Calculated properties

SiO2 (amorphous, surface OH: 4.1 nm⁻²), band of the symmetric C-H stretch of CH2 bonded to C and N (the lower in wavenumber of 2 such; one mode per cell) at the reacting site before the step (O)2Hf(NEtMe)2* + H2O → (O)2Hf(NEtMe)(OH)* + HNEtMe (earlier: Hf(NEtMe)4 binds at O-H and loses NEtMe as HNEtMe, then the grafted group loses NEtMe as HNEtMe to another O-H), 1.5 nm² per periodic cell by r²SCAN+rVV10 (remark: not checked against measurements; one small patch, and a learned potential made the glass) → absolute IR intensity A per cell (E-field perpendicular to the surface) 42 km/mol
otherwise H-terminated Si(110), band of the bend of SiH bonded to three Si (the lower in wavenumber of 2 such; 2 modes per cell) at the reacting site after the step Ge2H6(g) → GeH3* + GeH3* (at two bonded surface atoms (bare Ge and bare Ge)), 1.3 nm² per periodic cell by rev-vdW-DF2 (remark: not checked against measurements; the product may have lower forms) → absolute IR intensity A per cell (E-field perpendicular to the surface) 0.9 km/mol
β-Si3N4(0001) with 6.0 OH and 6.0 NH per nm², band of the Si-O stretch of OH bonded to Si (4 modes per cell) at the reacting site before the step O-H* + Hf(NMe2)4 → O-Hf(NMe2)3* + HNMe2, 1.5 nm² cell by r²SCAN+rVV10 (remark: not checked against measurements) → absolute IR intensity A per cell (E-field perpendicular to the surface) 200 km/mol
InGaZnO4 (amorphous, surface OH: 6.9 nm⁻²), band of the Al-O stretch of O bonded to Al, In and Zn (mixed with the skeletal bend at Al bonded to Cl and three O; Zn-O stretch of O bonded to Al, In and Zn; the lower in wavenumber of 2 such; one mode per cell) at the reacting site after the step O-H* + O-AlCl2* → (O)2AlCl* + HCl (earlier: AlCl3 monomer binds at O-H and loses Cl as HCl), 1.2 nm² per periodic cell by r²SCAN+rVV10 (remark: not checked against measurements; one small patch, and a learned potential made the glass; other bonds also changed, which the equation doesn't show; the product may have lower forms) → absolute IR intensity A per cell (E-field perpendicular to the surface) 21 km/mol